First-principles data

At the r2SCAN level, the Pt2Cu (0001) surface (R-3m) (13.2 Å film) shows a mean distance to the nearest neighbour of 2.625 Å, a distance between the film's outermost nuclei of 10.91 Å and a shortest distance between two atoms of 2.617 Å. According to r2SCAN, the Ti3Co2Cu3 (10-10) surface (P-62m) (5.6 Å film) has a mean distance to the nearest neighbour of 2.418 Å, a distance between the film's outermost nuclei of 4.258 Å and a shortest distance between two atoms of 2.322 Å.